DFT results

Task: estimate the r2SCAN molecular dynamics result for the recoil ejection of AlCl from the surface of initially clean Al(110) with 13.3 Cl atoms added per nm² (kick along the outward normal to the group fragment of 1 Al and 1 Cl as a whole with ligands that it shared with its neighbours, which has 6 Al-Al and 1 Cl-Al bonds to the surface and whose Al lies 5.69 Å below the highest atom, 0.90 nm² cell at 0 K, one trajectory after a recoil of 6.039 eV, the departing fragment being the kicked atoms with any ligands that hung on them, less any that have broken away) (remark: may be off, as the trajectory didn't conserve energy well).
Answer: rise of the departing fragment (at 643.1 fs) 6.52 Å, rise of the departing fragment (at 767.77 fs) 7.01 Å, rise of the departing fragment (at 892.43 fs) 7.50 Å, rise of the departing fragment (at 1013.2 fs) 8.82 Å, rise of the departing fragment (at 1017.1 fs) 8.85 Å and rise of the departing fragment (at 1032.68 fs) 9.01 Å

Task: estimate the r2SCAN molecular dynamics result for the recoil ejection of Hf from the surface of originally bare monoclinic HfO₂(-111) on which O has been replaced by 2 Cl at 0.8 per nm² (kick along the outward normal to the Hf atom, which has 5 Hf-O and 2 Hf-Cl bonds to the surface and lies 1.77 Å below the highest atom, 1.31 nm² cell at 0 K, one trajectory after a recoil of 25.53 eV, the departing fragment being the kicked atoms with any ligands that hung on them, less any that have broken away).
Answer: rise of the departing fragment (at 9.94 fs) 0.52 Å, rise of the departing fragment (at 21 fs) 1.05 Å, rise of the departing fragment (at 33.33 fs) 1.58 Å, rise of the departing fragment (at 44.9 fs) 2.02 Å, rise of the departing fragment (at 61.12 fs) 2.55 Å and rise of the departing fragment (at 80.46 fs) 3.02 Å